DFT results

According to rev-vdW-DF2, bilayer GaS, parallel, AbbA/AbbA stacking (at -2% biaxial strain, sites lettered from the bottom, anions in capitals) (remark: not checked against measurements) has a total energy minus that of the AbbA BccB stacking sequence of 57.28 meV per unit cell and a vertical separation between the closest atomic planes of neighboring layers of 3.726 Å. At the rev-vdW-DF2 level, a bilayer of GaSe-type In2SeTe (Te-In-In-Se from the bottom) on GaSe-type In2SeTe (Se-In-In-Te from the bottom) in AbbA AbbA stacking (sites lettered from the bottom, anions in capitals) (remark: not checked against measurements; sensitive to the choice of valence shells) shows a total energy minus that of the AbbA BccB stacking sequence of 97.47 meV per unit cell and a vertical separation between the closest atomic planes of neighboring layers of 4.101 Å. At the HSE06-D3(BJ) on r2SCAN+rVV10 geometries level, a bilayer of GaSe-type Ga2SSe (Se-Ga-Ga-S from the bottom) on GaS in AbbA CaaC stacking (sites lettered from the bottom, anions in capitals, strained to a common lattice) (remark: not checked against measurements; sensitive to the layer spacing, which this method didn't relax) shows a total energy minus that of the AbbA BccB stacking sequence of -2.91 meV per unit cell. At the r2SCAN+rVV10 level, a parallel bilayer of GaSe-type AlS with its upper layer shifted 5/12 of the cell's long diagonal from AbbA AbbA stacking (sites lettered from the bottom, anions in capitals, AbbA BccB is at 1/3) (remark: not checked against measurements) shows a total energy minus that of the AbbA BccB stacking sequence of 6.43 meV per unit cell, a vertical separation between the closest atomic planes of neighboring layers of 3.312 Å and an out-of-plane potential difference (top minus bottom, in vacuum) of 7.5 mV.